Within r2SCAN+rVV10, CTe3Y4 (No. 65) is found to have a nearest-neighbour bond length d(Y–C) of 2.49 angstrom and a nearest-neighbour bond length d(Y–Te) of 2.99 angstrom. CuRh2Sb (No. 139) was studied in r2SCAN, where its average QTAIM atomic volume of Rh equals 15.8 Å³, its average QTAIM atomic volume of Cu equals 10.9 Å³ and its average QTAIM atomic volume of Sb equals 15.8 Å³. Within r2SCAN+rVV10, Ni2Se2BrCl (Pmm2) is found to have a magnetization M of 0.0 μB/atom. AgAuNi2O4 (No. 187) was studied in r2SCAN+U, where its plasma frequency ω_p equals 3.33 eV, its rms band velocity at the Fermi level equals 3.36 ×10⁵ m/s, its ρ_0λ product equals 16.1 ×10⁻¹⁶ Ω m², its minimum plasma energy ħω_p equals 2.40 eV, its maximum plasma frequency equals 3.71 eV and its ρλ along the most favorable axis equals 13.2 ×10⁻¹⁶ Ω m². Within r2SCAN, Se4VZr2 (No. 12) is found to have an elastic stiffness constant C44 of 58.0 GPa, an elastic stiffness constant C55 of 51.2 GPa, an elastic stiffness constant C66 of 47.0 GPa, an elastic stiffness constant C15 of -16.1 GPa, an elastic stiffness constant C25 of 8.6 GPa and an elastic stiffness constant C35 of 14.2 GPa. Within r2SCAN+rVV10, DyHoK2Se4 (No. 10) is found to have an effective mass of electrons along the crystallographic b axis of 0.45 m_e, an electron m* at 2° relative to the a axis of 0.46 m_e and an electron mass 2° off the ab-plane normal of 0.72 m_e. Ag2Br9CaRb3 (No. 164) was studied in r2SCAN+rVV10, where its ⟨q_Bader⟩(Rb) equals 0.88 e, its ⟨q_Bader⟩(Ag) equals 0.68 e, its ⟨q_Bader⟩(Ca) equals 1.52 e and its ⟨q_Bader⟩(Br) equals -0.61 e. Ra2Sb2Zn (No. 72) was studied in r2SCAN+rVV10, where its effective hole mass along the crystallographic c axis equals 0.39 m_e, its hole effective mass along the a axis equals 0.49 m_e and its m_h* along b equals 2.1 m_e. In3Sn2 (No. 166) was studied in r2SCAN, where its ρ × λ (worst axis) equals 8.96 ×10⁻¹⁶ Ω m². Within r2SCAN+rVV10 shifted to the HSE06 gap, C10H9N3O3 (P-1) is found to have a direct absorption edge (α = 1 μm⁻¹) of 4.03 eV, a theoretical E_onset − E_g of 0.02 eV, a direct absorption edge (α = 10 μm⁻¹) of 4.05 eV, an α_dir(589 nm) of 0.00 per μm and a η_max of an ideal 0.5 μm thick solar cell (direct transitions only) of 0.0 %. Within r2SCAN, P5SY6 (No. 12) is found to have a ρ × λ (worst axis) of 34.8 ×10⁻¹⁶ Ω m². Within HSE06, C7H6O4S (No. 14) is found to have a theoretical VBM–CBM gap of 3.8 eV. Within r2SCAN, LaNi2Al2 (P4/nmm) is found to have a real relative permittivity (n² − k²) at 633 nm of -7.2 and an absorptive part ε_2 of the complex permittivity for 633 nm light of 17. Cd2Sn2As3P (C2) was studied in r2SCAN+rVV10, where its valence-band separation E_v1 − E_v2 equals 0.05 eV. C2Cs2KO6 (No. 12) was studied in r2SCAN, where its number of 5p electrons per cesium atom in filled states equals 5.9, its mean energy of the filled cesium 5p states measured from the Fermi level equals -7.04 eV, its number of 3p electrons per potassium atom in filled states equals 6.0, its mean energy of the filled potassium 3p states measured from the Fermi level equals -12.09 eV, its number of 2p electrons per carbon atom in filled states equals 1.4 and its mean energy of the filled carbon 2p states measured from the Fermi level equals -5.87 eV. O6PdSbSr (No. 149) was studied in r2SCAN, where its elastic stiffness constant C11 equals 194 GPa, its elastic stiffness constant C12 equals 119 GPa, its elastic stiffness constant C13 equals 63.2 GPa, its elastic stiffness constant C33 equals 105 GPa, its elastic stiffness constant C44 equals 41.7 GPa and its elastic stiffness constant C15 equals -17.2 GPa.